{"formula": "monoclinic ZrO2", "sg": "P21/c", "case": "La on Zr's site, charge +1, spin 1, about C1 symmetry, nucleus: Zr with 7 O at 2.05 to 2.21 Å, 2.05 Å from the atom with the most spin", "xc": "HSE06 hybrid DFT", "remark": "a lower, rearranged state exists; the isotropic part lacks core polarization", "Zr-91 spin-dipolar hyperfine constant A_dip (A∥ = A_iso + 2A_dip) [MHz]": -0.37}
{"formula": "HfZrO4", "sg": "Pc", "case": "C on O's site next to a vacancy of O, polar orthorhombic phase, Hf and Zr in alternate (001) planes, charge +1, spin 1/2, on the O site with 2 Hf and 2 Zr at a mean 2.19 Å and the O site with 2 Hf and 2 Zr at a mean 2.19 Å, about C1 symmetry, nucleus: Zr with 6 O at 2.06 to 2.28 Å and 1 C at 2.32 Å, 2.32 Å from the atom with the most spin", "xc": "HSE06 hybrid DFT", "remark": "this charge is never the stable one; the isotropic part lacks core polarization", "Zr-91 spin-dipolar hyperfine constant A_dip (A∥ = A_iso + 2A_dip) [MHz]": -7.43}